Simulation summary

When RhAs2 (space group #14) is calculated with r²SCAN+rVV10, the formation energy from the elements is -0.6 eV per atom.

When Th2Tc3Ga (space group #166) is calculated with DFT-PBEsol, the formation energy from the elements is -0.3 eV per atom.

We ran rev-vdW-DF2 on cubic K2PdBr6 and found that its formation energy from the elements is -1.0 eV per atom.

We ran DFT-r2SCAN on ScRu2Si2 (space group I4/mmm) and found that its formation energy from the elements is -0.8 eV per atom.

When CdSn4Te5 (space group #156) is calculated with r²SCAN+rVV10, the formation energy from the elements is -0.3 eV per atom.

We ran DFT-r2SCAN on PbBiO2Br (space group #156) and found that its formation energy from the elements is -1.2 eV per atom.

We ran DFT-r2SCAN on HfTaTc (space group P4/nmm) and found that its formation energy from the elements is -0.4 eV per atom.

We ran DFT-HSE06 on Sr2AuH3 (space group P-3m1) and found that its formation energy from the elements is -0.5 eV per atom.

We ran r²SCAN+rVV10 on orthorhombic SiP (space group #36) and found that its formation energy from the elements is -0.2 eV per atom. As measured, it has a formation enthalpy of -62 kJ/mol, or -0.321 eV/atom (298 K, relative to white phosphorus).

We ran DFT-r2SCAN on BaNiP2 (space group #63) and found that its formation energy from the elements is -0.9 eV per atom.

When RbLu2F7 (space group #119) is calculated with DFT-r2SCAN, the formation energy from the elements is -4.1 eV per atom.

We ran r²SCAN+rVV10 on La3B2N4 (space group #71) and found that its formation energy from the elements is -1.6 eV per atom.

We ran DFT-PBEsol on MgPdAs (space group #216) and found that its formation energy from the elements is -0.6 eV per atom.

We ran DFT-r2SCAN on Y2NS (space group R-3m) and found that its formation energy from the elements is -2.1 eV per atom.

We ran DFT-r2SCAN on FeNiBeSi (space group #216) and found that its formation energy from the elements is -0.4 eV per atom.

When ZrSiTe (space group #129) is calculated with DFT-PBEsol, the formation energy from the elements is -0.9 eV per atom.

When RbCu3P (space group #129) is calculated with r²SCAN+rVV10, the formation energy from the elements is -0.1 eV per atom.

When Li4Ni3Ti2O9 (space group #12) is calculated with r²SCAN+U, the formation energy from the elements is -2.3 eV per atom.

We ran DFT-PBEsol on Sc3MoAl3Ge2 (space group #189) and found that its formation energy from the elements is -0.6 eV per atom.

When BaPtC3 (space group R-3m) is calculated with DFT-r2SCAN, the formation energy from the elements is -0.4 eV per atom.

We ran DFT-r2SCAN on PtBeSi (space group P4/nmm) and found that its formation energy from the elements is -0.4 eV per atom.

When Zr4RhCu (space group P4/mmm) is calculated with DFT-r2SCAN, the formation energy from the elements is -0.4 eV per atom.

We ran r²SCAN+rVV10 on Tl3AsS3 (space group R3m) and found that its formation energy from the elements is -0.4 eV per atom.

When Zn2In(BO3)Cl2 (space group #146) is calculated with DFT-r2SCAN, the formation energy from the elements is -1.7 eV per atom.

When Zr3Cu4Zn (space group Im-3m) is calculated with DFT-r2SCAN, the formation energy from the elements is -0.1 eV per atom.

We ran r²SCAN+rVV10 on LiTlRe2O8 (space group #147) and found that its formation energy from the elements is -1.8 eV per atom.

We ran DFT-r2SCAN on NbNiGe (space group #62) and found that its formation energy from the elements is -0.5 eV per atom.

We ran DFT-r2SCAN on Li2Th(CN2)3 (space group #182) and found that its formation energy from the elements is -0.7 eV per atom.

We ran r²SCAN+rVV10 on Ba5As4 (space group #64) and found that its formation energy from the elements is -1.4 eV per atom.

When ZnC2 (space group #187) is calculated with DFT (LDA), the formation energy from the elements is 0.0 eV per atom.

We ran DFT-r2SCAN on Ta2MoSn (space group P42/mmc) and found that its formation energy from the elements is -0.1 eV per atom.

When Sr2CuScO4 (space group #123) is calculated with DFT-r2SCAN, the formation energy from the elements is -2.8 eV per atom.